Simulation summary

Calculations on marcasite iron(II) disulfide with PBE0 (remark: doubtful: the step to a band edge, which was taken from another method's bands, may not hold here) yield a theoretical electronic band gap of 2.81 eV.